With GGA-PBEsol, we obtain for Ba3Pd3Zn3CdSi2 (space group Cm) a bulk modulus K of 56 GPa.
Calculations on Cs3AuC4N4 (space group R3c) with optB86b-vdW (remark: doubtful: it includes the strain energy of another functional's geometry) yield a formation energy of -0.25 eV atom⁻¹.
Calculations on CaYC4 (space group Cmmm) with PBEsol+SOC yield a near-Fermi-level density of states (DOS, window half-width ≈ 0.2 eV) of 0.151 states/eV per atom.
With GGA-PBEsol, we obtain for CuAl2-type FeGe2 (uniaxially strained by -0.8% along [001]) a near-Fermi-level density of states (DOS, window half-width ≈ 0.2 eV) of 0.476 states/eV per atom, a spin polarisation near the Fermi level of -25.29 %, a maximum spin magnetic moment on a single atom of 1.190 μ_B, an energy difference ΔE with respect to the unstrained lattice of 0.741 meV/atom and a uniaxial stress (+ tensile, − compressive) of -2.175 GPa. In the lab, unstrained FeGe2 (I4/mcm) shows an ordered moment of 1 μB (for Fe, 4.2 K, approximate).
With GGA-PBEsol, we obtain for Sc2GeSb (space group R-3m) a mean atomic volume of 22.2 Å3/atom.
With HSE12s, we obtain for anti-CdCl2-type Y2C a lowest q = 0 optical phonon frequency ν_opt (minus sign if imaginary) of 130.8 cm-1.
With GFN1-xTB (tight binding), we obtain for ordered Sn0.125Ge0.25Si0.625 (space group P-42m) (uniaxially strained by -1% along [001]) a calculated band gap of 0.00 eV.
With r²SCAN, we obtain for Sc2AlF9 (space group P-3m1) ((0001) in-plane biaxial strain of -2.4%) an a of 5.353 Å, a lattice parameter c of 6.955 Å, a volumetric mass density of 2.769 g cm⁻³, an average distance from each atom to its closest neighbor of 1.879 Å, a shortest center-to-vertex distance in the F coordination polyhedron of 1.797 Å and a longest F bond length in the first coordination shell of 2.007 Å.